Formula & Symmetry & Method & Remark & Formation energy referenced to the C2 phases of As$_{2}$O$_{3}$ and As$_{2}$S$_{3}$ [meV atom⁻¹] \\
\hline
As$_{2}$SO$_{2}$ & C2 & RPA@r2SCAN & doubtful: it includes the strain energy of another functional's geometry & 67.34 \\